First-principles data

Crystal & Case & Functional & C_Q(¹¹⁵In) [MHz] & Voronoi spin population of the atom [electrons] \\
\hline
bixbyite In2O3 & nearest-neighbor C_O–Ti_In pair, charge +2, spin 1/2, on the In site with 6 O at a mean 2.19 Å, about C1 symmetry, nucleus: In with 5 O at 2.16 to 2.20 Å and 1 C at 2.40 Å, 2.4 Å from the atom with the most spin & DD-PBE0 on HSE06 geometries & 118 & 0.044 \\